First-principles data

DFT-r2SCAN predicts that an O atom (bonded to 4 In at 2.21 to 2.28 Å) in non-crystalline InGaZnO<sub>4</sub> formed by cooling at 3 kelvin per picosecond (non-defective cell, melt-quench realization 7) (remark: such values missed their lab check; a learned potential made the glass) has a ¹⁷O NMR quadrupolar coupling parameter C_Q of 2.57 MHz and a quadrupolar asymmetry of 0.81.